Formula & Case & Method & Remark & Electric quadrupole coupling constant C_Q of the O-17 nucleus [MHz] \\
\hline
In$_{2}$O$_{3}$ (amorphous) & O atom (bonded to 4 In; 2.83 Å from the defect) at interstitial H (charge +1; as a hydroxyl; nearest metals In at 2.6 Å, In at 2.6 Å, In at 2.7 Å, In at 3.1 Å and In at 3.3 Å) & LAK on r²SCAN geometries & such values missed their lab check; a learned potential made the glass & -2.75 \\